- free-standing (001) slab of polar orthorhombic (Pca21) ZrO2 with 6 cation layers, polar axis c, with 1 × (Cl⁻ added on the positive face and H⁺ added on the negative face) per 27 Å² cell: r2SCAN on r2SCAN+rVV10 geometries (remark: not checked against measurements; sensitive to the arrangement of H) vacuum level at the polarization's positive face minus that at its negative face 0.31 eV
- freestanding (111) membrane of 5 cation layers taken from the rhombohedral R3 polymorph of HfO2, indexed on a 5.1 × 5.1 × 5.1 Å cell, with 1 × (OH⁻ added on the positive face and H⁺ added on the negative face) per 44 Å² cell, faces named by its polarization as cut: r2SCAN+rVV10 (remark: not checked against measurements; the film left that phase as it relaxed, and what it became depends on the search; sensitive to the arrangement of H) vacuum level at the polarization's positive face minus that at its negative face 0.54 eV
- a free-standing (011) film of 6 cation layers cut from polar orthorhombic (Pca21) Hf0.5Zr0.5O2, polar axis c, Hf and Zr in alternate planes, with 3 H2O taken up on each face and 1 × (H⁺ taken off on the positive face and H⁺ added on the negative face) per 37 Å² cell: r2SCAN on r2SCAN+rVV10 geometries (remark: not checked against measurements; some molecules are loosely bound and turn easily; sensitive to the arrangement of H) vacuum level at the polarization's positive face minus that at its negative face -0.30 eV
- a free-standing (0001) film of 6 cation layers cut from wurtzite (P63mc) ZnO, 2×2 cell, with 2 × (Cl⁻ added on the positive face and H⁺ added on the negative face) per 36 Å² cell: PBEsol on r2SCAN+rVV10 geometries (remark: not checked against measurements; sensitive to the arrangement of H) vacuum level at the polarization's positive face minus that at its negative face 2.35 eV